First-principles data

the gas-phase reaction SnH2 → SnH + H was studied in ωB97M-V//PBE0-D3(BJ) (remark: spin-orbit coupling is treated only roughly), where its bond dissociation enthalpy at 298 K equals 252.6 kJ/mol, its Gibbs energy of reaction at 298 K and 1 bar equals 223 kJ/mol, its Gibbs energy of reaction at 500 K and 1 bar equals 203 kJ/mol and its Gibbs energy of reaction at 700 K and 1 bar equals 182 kJ/mol. Within a mean-field microkinetic model on RPBE//rev-vdW-DF2 (worse than guessing on published processes), thermal ALD of TiSi on Si-terminated TiSi(210) (axes b < c < a) from TiI4, then Si2H6 (doses: 10 Pa for 2 s then 100 Pa for 10 s, with 5 s purges) (remark: this model missed its lab check; some by-products' volatility is assumed; no growth of TiSi; that may be false, as this functional puts deposition too far uphill) is found to have a net Si growth per cycle (100 °C) of 0.00 atoms/nm², a net Ti growth per cycle (100 °C) of 0.00 atoms/nm², a net Si growth per cycle (200 °C) of 0.00 atoms/nm², a net Ti growth per cycle (200 °C) of 0.00 atoms/nm², a net Si growth per cycle (300 °C) of 0.00 atoms/nm² and a net Ti growth per cycle (300 °C) of 0.00 atoms/nm².